monoclinic HfO<sub>2</sub> (space group P2<sub>1</sub>/c, #14), pair made of a sulfur atom occupying an oxygen lattice site and a zirconium atom occupying a hafnium lattice site, charge state -1, total spin 1/2, O site with CN = 3 (avg. O–Hf 2.08 Å), point group ≈ C1 by DFT-HSE06 → net spin magnetization summed over all Hf sites 0.22 electrons, net spin magnetization summed over all O sites 0.28 electrons, net spin magnetization summed over all S sites 0.02 electrons, net spin magnetization summed over all Zr sites 0.48 electrons